## ordered Zr0.25Ti0.75O2 in C222, uniaxial [010] strain of +1%
rev-vdW-DF2 results
remark: doubtful
harmonic mean of the directional hole effective masses: 2.741 m_e

## ordered Ge0.375Si0.625 in Amm2
PBEsol results
lowest optical phonon frequency at Γ (imaginary shown as negative): 73.95 1/cm

## CdZnIn4O8 in F-43m, -0.75% uniaxial strain along [001]
PBE results
mean atomic volume: 13.9 Å³/atom

## ordered Cd0.5Zn0.5Se in P63mc, (0001) in-plane biaxial strain of +1.5%
PBEsol results
CBM effective mass: 0.07 m_e

## InGaZnO4 in R3m, (0001) in-plane biaxial strain of +1%
PBE results
strain-induced change in total energy: 1.673 meV per atom
mean in-plane stress (negative in compression): 2.338 GPa

## As3AlB2N6 in Amm2
rev-vdW-DF2 results
ΔEf: 0.07 eV atom⁻¹

## alpha-Sn in Fd-3m, -0.8% uniaxial strain along [001]
PW91 results
DOS within ~0.2 eV of EF: 0.063 states/eV per atom

## AgSn8Sb in C222
PBEsol results
mean atomic volume: 26.7 Å³/atom

## Pt2MnSe3 in P-3m1
PBE results
DOS within ~0.4 eV of EF: 0.299 states/eV per atom
DOS spin polarization near EF: -38.26 %
largest local magnetic moment (spin contribution): 4.309 Bohr magnetons

## AuGaSSe in R3m
PBE+D3(BJ) results
mean atomic volume: 23.4 Å³/atom

## NiAs-type CrSb in P63/mmc, (10-10) in-plane biaxial strain of +2.4%
WC results
total magnetic moment per atom: 1.41 μB/atom

## MoSe2, two-dimensional crystal, in-plane εxx = εyy = +0.75%
LDA results
electron affinity: 4.30 eV